First-principles data

SrPt2InSi (P4/nmm) by r2SCAN meta-GGA => mean atoms-in-molecules (AIM) basin volume for Sr 17.5 Å^3, mean atoms-in-molecules (AIM) basin volume for Pt 26.1 Å^3, mean atoms-in-molecules (AIM) basin volume for In 20.4 Å^3, mean atoms-in-molecules (AIM) basin volume for Si 12.2 Å^3
Au$_{10}$Pd$_{2}$Sr (Fmmm, #69) by r2SCAN meta-GGA => real part of the dielectric constant at a wavelength of 633 nm -6.2, ε$_{2}$ at 633 nm 14
OsSi (Pm-3m) by r2SCAN meta-GGA => theoretical bandgap 0.0 eV; vs experiment: OsSi (cubic, P213): band gap 0.34 eV
Nb$_{3}$TaN (P2/m, #10) by r2SCAN meta-GGA => elastic stiffness constant C$_{46}$ -10.2 GPa
Bi$_{3}$Pd$_{4}$Sr$_{2}$As (P-4m2, #115) by r2SCAN meta-GGA => unscreened plasma energy of the conduction electrons 3.85 eV, lowest bare plasma energy over all polarisations 1.77 eV, lowest plasmon energy 10.99 eV, negative of the ratio of the real to the imaginary part of the permittivity at 633 nm 0.75, solar absorptance at zero transmittance 40 %, T$_{lum}$ (film thickness 10 nm) 54 %
Au$_{3}$Sr$_{3}$Ba (Cmcm, #63) by r2SCAN meta-GGA => mean atoms-in-molecules (AIM) basin volume for Ba 41.3 Å^3, mean atoms-in-molecules (AIM) basin volume for Sr 26.8 Å^3, mean atoms-in-molecules (AIM) basin volume for Au 46.7 Å^3
MoSr$_{3}$N$_{4}$ (C2/c, #15) by r2SCAN meta-GGA => elastic stiffness constant C$_{44}$ 31.8 GPa, elastic stiffness constant C$_{55}$ 33.0 GPa, elastic stiffness constant C$_{66}$ 15.4 GPa, elastic stiffness constant C$_{15}$ 6.2 GPa, elastic stiffness constant C$_{25}$ -5.7 GPa, elastic stiffness constant C$_{35}$ -7.8 GPa
AlSr$_{2}$SiP (P2$_{1}$/m, #11) by r2SCAN+rVV10 => splitting of the top two valence bands 0.38 eV
OsSmSi$_{3}$ (I4mm, #107) by r2SCAN meta-GGA => imaginary part of the interband dielectric function at 3 eV 15, imaginary part of the interband dielectric function at 5 eV 10
Pd$_{4}$CaBa (F-43m, #216) by r2SCAN meta-GGA => lightness (L*) 81, color coordinate a* -4, yellowness (b*) 15, chroma C* 16
CrIn$_{2}$F$_{4}$ (I4/mmm, #139) by r2SCAN+U => spectral reflectance R(λ) at 450 nm 12 %, spectral reflectance R(λ) at 550 nm 9 %, spectral reflectance R(λ) at 633 nm 8 %, spectral reflectance R(λ) at 650 nm 8 %
Al$_{2}$NiSi (Pnma, #62) by r2SCAN meta-GGA => hyperbolic bandwidth 0.00 eV, average interband ε₂ between 800 and 2500 nm 42